| Crystal | Theory | Remark | Activation barrier from the separately adsorbed reactants [eV] |
|---|---|---|---|
| the reaction CHNC(CH3)NC* + O* → CNC(CH3)NC* + OH* on Ru(10-15) | rev-vdW-DF2 | this method missed its lab check | 1.59 |
| CH2C(C)O* + O* -> CHC(C)O* + OH* on Mo (321) | r²SCAN+rVV10//rev-vdW-DF2 | the same calculation in rev-vdW-DF2 missed its lab check | 1.33 |